| Crystal | Space group | Case | Theory | Maximum change in position of a host atom [Å] |
|---|---|---|---|---|
| Ba1 Ir1 O6 Sc1 | P312 | neutral native Sc interstitial (Sc_i), 27-atom cell | r²SCAN | 0.332 |